{"formula": "Sn3PbSeS3", "sg": "No. 123", "xc": "PBEsol", "remark": "doubtful: the cell and its end members may not have kept one structure", "energy of mixing from Sn3PbSe4 and Sn3PbS4 in the Pm-3m structure [meV/atom]": 12.32}